Calculations on Hf3SrBa2O9 (Cmmm) (at 5 GPa) with DFT (PBEsol) yield a volume per atom of 13.7 Å³/atom.
Calculations on lithium hydroxide (P4/nmm) with PBE+D3(BJ) yield a low-frequency dielectric constant of 7.0.